Calculated properties

At the N12 level, Ru4NiGe5 (space group C2/m) shows a formation energy of -0.37 eV atom⁻¹.
According to r2SCAN+D3(BJ), LaFCl2 (space group R3m, No. 160) (pressurized to 4 GPa) has a cell volume per atom of 21.3 Å³ per atom.
At the HSEsol level, La2AsN (space group P4/mmm, No. 123) (+2.4% strain applied along the [110] axis) (remark: doubtful: the gap is so narrow that the bands may be crossed or inverted) shows a calculated energy band gap of 0.09 eV.
According to PBEsol, ZnPd5 (space group C2/m, No. 12) has an average Zn-site bond length (12 nearest neighbors) of 2.724 Å.
According to HSE12, Zn3HgBeSe5 (space group C222, No. 21) (C2 chemical order, 40% hetero-pairs) (remark: doubtful: a label or description may not fit the structure that was computed) has a calculated energy band gap of 2.33 eV.
According to PBEsol, a freestanding sheet of Na2BrI (remark: doubtful) has an electron affinity (EA) of 2.11 eV.
According to r2SCAN, Ru2MoNb3 (space group P4/mmm, No. 123) has a formation energy of -0.26 eV atom⁻¹.
At the rigid-ion Morse (force field) level, TiGeSi2O8 (space group Pm, No. 6) shows a bulk modulus B of 280 GPa.